First-principles data

Crystal, Space group, Case, Functional, Result
sodium yttrium chloride, R-3, "(11-20)-oriented surface, thickness t = 3.5 Å", r2SCAN, EA 1.67 eV
zirconium titanate, Pmn21, "vanadium at the Ti position, site fraction 1/4", PBE, net spin magnetization integrated over the cell 1 Bohr magnetons; maximum atom-resolved spin moment 0.691 Bohr magnetons